Computed values

Q: What does r2SCAN give for Rh2AgGa3 (P4/mmm, tetragonal)?
A: The density is 9.864 g/cm³, the mean distance to the nearest neighbour is 2.634 Å, the lattice constant a is 2.992 Å, the lattice constant c is 9.831 Å and the mean distance from the Ga site to its 14 nearest neighbours is 2.854 Å.

Q: What does PBEsol give for MgPb2SnTe4 (C2/m, monoclinic)?
A: The density is 7.159 g/cm³, the mean distance to the nearest neighbour is 3.066 Å, the lattice constant a is 14.79 Å, the lattice constant b is 4.439 Å, the lattice constant c is 7.657 Å and the β of the conventional cell is 99.76 °.